DFT results

Mn4Nb2O9 (space group P-3c1) was studied in revPBE, where its computed least direct gap equals 1.61 eV.